Simulation summary

| Formula | System | Theory | Remark | log10 of the surface reaction rate constant relative to the adsorbed state, k in s⁻¹, T = 250 °C |
|---|---|---|---|---|
| amorphous Si₃N₄, surface groups: 4.3 NH₂/nm² + 4.3 NH/nm² | reaction N-H* + APTES → N-Si(OEt)2(C3H8N)* + EtOH (APTES = (3-aminopropyl)triethoxysilane), supercell area 1.16 nm², p_gas = 10 Pa | transition-state theory on rev-vdW-DF2//r²SCAN+rVV10 | this method missed its lab check on sticking probabilities; a higher saddle may lie on the way; crowded by its periodic images; its edge-sharing tetrahedra may be unusually reactive; one patch of a glass that a learned potential made; the slab has a lower form; with estimated vibrations | -0.5 |
| amorphous Al₂O₃ surface with an OH density of 7.2 nm⁻² | reaction O-H* + AlMe2(OiPr) → O-AlMe2* + iPrOH (AlMe2(OiPr) = isopropoxodimethylaluminium) at a full inhibitor layer of bis(dimethylamino)dimethylsilane (bound by SiMe2(NMe2)2 + H* → SiC4H12N* + C2H7N; 1.8 per nm²), less one molecule per cell,, supercell area 1.11 nm², p_gas = 10 Pa | transition-state theory on optB88-vdW//r²SCAN+rVV10 | not checked against measurements; one patch of a glass that a learned potential made; the slab has a lower form; with estimated vibrations | 6.4 |
| amorphous SiO₂ surface with an OH density of 4.1 nm⁻² | reaction HexSH → C6H13S* + H* (by S-H scission, opening one of the surface's Si-O bonds; HexSH = hexanethiol), supercell area 1.45 nm², p_gas = 10 Pa | transition-state theory on ωB97M-V//r²SCAN+rVV10 | r2SCAN+rVV10 missed its lab check on sticking probabilities; a lower path may exist; one patch of a glass that a learned potential made; the saddle covers only part of the step; the slab has a lower form; with estimated vibrations | -5.5 |
| amorphous HfO₂ surface with an OH density of 6.7 nm⁻² | reaction O-H* + HfCp(NMe2)3 → O-Hf(C5H5)(NMe2)2* + HNMe2 (HfCp(NMe2)3 = (cyclopentadienyl)tris(dimethylamido)hafnium) at a full inhibitor layer of butanoic acid (bound by nPrCOOH + OH* → C4H7O2* + H2O; 5.0 per nm²), supercell area 1.19 nm², p_gas = 10 Pa | transition-state theory on rev-vdW-DF2//r²SCAN+rVV10 | not checked against measurements; from a constrained structure, not a true saddle; one patch of a glass that a learned potential made; with estimated vibrations | -78.0 |